According to TM, TiMn2Al (space group P4/mmm) (remark: doubtful) has a density of states within about 0.2 eV of the Fermi level of 0.497 states/eV per atom, a mean Fermi velocity of 2.472 10⁵ m/s, a spin polarisation near the Fermi level of -67.01 % and a largest spin moment on one atom of 1.789 μB.
According to r2SCAN meta-GGA, TiK2Br6 (space group I4/m, no. 87) has a volume of 31.4 Å³/atom.
At the r2SCAN meta-GGA level, MoN (space group Pnma, no. 62) (uniaxial ε_[001] = -2.4%, ε⊥ = 0) shows a mean distance to the nearest neighbour of 2.141 Å, a shortest distance from Mo to its first shell of neighbours of 2.141 Å and a longest distance from Mo to its first shell of neighbours of 2.195 Å.
At the HSE06 hybrid DFT level, BaHfP2O8 (space group P-3m1) shows an onset of strong absorption (10 per μm) of 7.067 eV, a reflectance at 589 nm of 6.125 %, a refractive index at 589 nm of 1.658, an extinction coefficient at 589 nm of 0.000, a refractive index at 193 nm of 1.950 and an extinction coefficient at 193 nm of 0.028.
According to r2SCAN meta-GGA, AuNi6Ir (space group P4/mmm, no. 123) has a density of states within about 0.2 eV of the Fermi level of 1.066 states/eV per atom, a spin polarisation near the Fermi level of -65.34 % and a largest spin moment on one atom of 0.934 μB.
According to DFT (PBEsol), Li2SiSe3 (space group Cc, no. 9) has an energy of formation of -0.86 eV/atom.
At the DFT (PBEsol) level, CsSrBi (space group P4/nmm) (at 2 GPa) shows a mean electron mass of 0.17 m_e.
At the PET-OMat-S (machine-learned potential) level, Zn3Ru3Sc6BC2 (space group C2/m, no. 12) (remark: without LO-TO splitting) shows a top optical phonon of 825 cm-1.